DFT results

DD-PBE0 on HSE06 geometries gives a rhodium atom occupying an indium lattice site in bixbyite In2O3 in Ia-3, no. 206 (charge +2, spin 1, on the In site with 6 O at a mean 2.18 Å, about Ci symmetry, nucleus: In with 6 O at 2.12 to 2.28 Å, 3.35 Å from the atom with the most spin, mean of 2 alike) (remark: the isotropic part lacks core polarization) an isotropic ¹¹⁵In hyperfine coupling a of -4.89 MHz and an axial ¹¹⁵In hyperfine coupling b (A∥ = a + 2b) of 0.34 MHz.
PBEsol on HSE06 geometries predicts that the magnesium–vacancy complex (Mg_In–V_P) in zincblende InP (charge +1, spin 1/2, about C3v symmetry, nucleus: In with 4 P at 2.55 to 2.59 Å, 4.03 Å from the atom with the most spin, mean of 3 alike) (remark: this charge is never the stable one; the isotropic part lacks core polarization) has an isotropic ¹¹⁵In hyperfine coupling a of 29.3 MHz and an axial ¹¹⁵In hyperfine coupling b (A∥ = a + 2b) of 2.69 MHz.
r²SCAN on HSE06 geometries predicts that In on Sn's site next to In on Sn's site in rutile SnO2 in P42/mnm (charge 0, spin 1, about Cs symmetry, nucleus: In with 6 O at 2.07 to 2.23 Å, part of the defect, 2.23 Å from the atom with the most spin) (remark: the isotropic part lacks core polarization) has an isotropic ¹¹⁵In hyperfine coupling a of -38.0 MHz and an axial ¹¹⁵In hyperfine coupling b (A∥ = a + 2b) of -0.81 MHz.
r²SCAN on HSE06 geometries predicts that the indium–niobium complex (In_Hf–Nb_Hf) in monoclinic HfO2 in P21/c, no. 14 (charge -1, spin 1/2, about C1 symmetry, nucleus: In with 7 O at 2.12 to 2.39 Å, part of the defect, 3.84 Å from the atom with the most spin) (remark: the isotropic part lacks core polarization) has an isotropic ¹¹⁵In hyperfine coupling a of 138 MHz and an axial ¹¹⁵In hyperfine coupling b (A∥ = a + 2b) of 1.80 MHz.